## BiF$_{3}$ (space group Cmcm, No. 63)
r2SCAN meta-GGA results
net magnetic moment μ: 0.0 μB per atom